NiAl (Pm-3m), atomic fluorine adsorbed on the (110) surface, unreconstructed, with the step along [1-11], on the vicinal (5 4 -1) surface with terraces 10.5 Å wide, one F per 9.9 Å of step, with F in the terrace's middle, bonded to 2 Al of the terrace by RPBE on rescaled PBEsol geometries (remark: not checked against measurements) -> energy relative to the most stable terrace site 0.08 eV